Calculated properties

According to a mean-field microkinetic model on rev-vdW-DF2 (worse than guessing on published processes), thermal ALD of TiSi2 on Si/Ti-terminated C54-TiSi2(131) (axes a < b < c) from Ti(CH3CH(CH3)O)4, then Si2Cl6, then H2 (doses: 10 Pa for 2 s then 100 Pa for 10 s then 100 Pa for 10 s, with 5 s purges) (remark: this model missed its lab check; growth from the precursor alone may be false; the model has no sink for the precursor's carbon, so any that stays limits growth; saturation is unsure, as dense layers rebuild the surface; no growth of TiSi2, with solid Ti4O7 favoured; that may be false, as this functional puts deposition too far uphill) has a net Si loading per cycle at T = 400 °C of 0.00 atoms/nm² and a net Ti loading per cycle at T = 400 °C of 0.00 atoms/nm².